r²SCAN molecular dynamics gives one impact of a neutral 25 eV He atom on pristine tungsten (100) surface (incident along the normal, on a line that passes 0.70 Å from W at the top and 1.64 Å from W 1.5 Å below the top, slab at 0 K, depths below the host's highest atom, negative above it) (remark: one trajectory, not a mean) a gain in potential energy (at 10.8 fs) of 3.80 eV, a gain in potential energy (at 12.8 fs) of 2.66 eV, a gain in potential energy (at 19 fs) of 2.61 eV, a gain in potential energy (at 25 fs) of 2.02 eV, a gain in potential energy (at 31.1 fs) of 0.76 eV and a gain in potential energy (at 36.9 fs) of 0.47 eV.